DFT results

PBE0-D3(BJ)/SMD//B3LYP-D4 run on oxidation of Ge(OH)2F–SiH3 (SiGe model cluster) at the Ge–Si bond by CH3COOOH(aq), 3 additional explicit water molecules, 1 M etchant, stepwise oxidation (remark: this method missed its lab check) finished: reactant-complex free energy at 25 °C, referenced to the free reactants = 17.8 kJ/mol, Gibbs free energy of the intermediate (adduct) relative to the separated reactants at 25 °C = 37.8 kJ/mol, TS2 free energy at 25 °C referenced to infinitely separated reactants (Si-O bond making, Ge-Si and O-O bond breaking, H transfer) = 72.4 kJ/mol, G(product complex) − G(separated reactants) at 25 °C = -409.2 kJ/mol